PET-MAD-S 1.6 (machine-learned potential) run on YLuSb (space group P4/nmm) finished: elastic constant C44 = 28.51 GPa, Poisson's ratio (Voigt–Reuss–Hill average) = 0.277, polycrystalline longitudinal sound velocity = 3.602 km/s, transverse elastic wave velocity in the polycrystal = 2.001 km/s, θ_D from elastic constants = 220.1 K
MACE-MPA-0 (machine-learned potential) run on LiGaGeSe₄ (space group I4̄) finished: V/N = 25.6 Å³/atom
DFT-PBEsol run on AgCoI₄ (space group C2) finished: formation energy = -0.26 eV per atom
DFT-HSE06 run on K₂AcBiTe₄ (space group P2/m) finished: theoretical direct band gap = 2.151 eV